Calculated properties

- CoRh2Pd (space group I-4m2): SevenNet-l3i5 (machine-learned potential) lowest optical phonon at the zone centre (negative if imaginary) 85.91 cm⁻¹
- potassium calcium magnesium arsenide K₂CaMgAs₂ (space group P4̄m2, tetragonal): PET-OMat-S (machine-learned potential) shear modulus (Hill average) 14.54 GPa, Young's modulus (Hill average) 36.30 GPa, elastic constant C11 51.06 GPa, elastic constant C12 9.04 GPa, elastic constant C13 14.46 GPa, elastic constant C33 39.16 GPa